Density, by material and method

NiSO3·6H2O (R3)
- lab: 2.027 g/cm³ (hexagonal, flotation)
- calculated, r2SCAN+U+rVV10: 2.08 g/cm³

U (Im-3m)
- lab: 18.06 g/cm³ (γ, bcc, high-temperature phase)
- calculated, r2SCAN meta-GGA: 20.05 g/cm³

orthorhombic LaGaO3 (Pnma)
- lab: 7.208 g/cm³ (perovskite, from unit-cell volume)
- calculated, HSE06 hybrid DFT: 7.23 g/cm³
- calculated, HSEsol: 7.42 g/cm³
- calculated, r2SCAN meta-GGA: 7.21 g/cm³
- calculated, DFT (PBE): 6.95 g/cm³
- calculated, r2SCAN0: 7.35 g/cm³
- calculated, DFT (PBEsol): 7.248 g/cm³
- calculated, r2SCAN+rVV10: 7.25 g/cm³
- calculated, r2SCAN+U: 7.21 g/cm³

ZnSnSb2 (I-42d)
- lab: 5.752 g/cm³ (chalcopyrite, X-ray)
- calculated, HSEsol: 5.8 g/cm³
- calculated, HSE06+D3: 5.89 g/cm³
- calculated, DFT-LDA: 5.871 g/cm³
- calculated, r2SCAN meta-GGA: 5.627 g/cm³
- calculated, DFT (PBE): 5.427 g/cm³
- calculated, r2SCAN+rVV10: 5.72 g/cm³
- calculated, DFT (PBEsol): 5.713 g/cm³
- calculated, HSE06 hybrid DFT: 5.599 g/cm³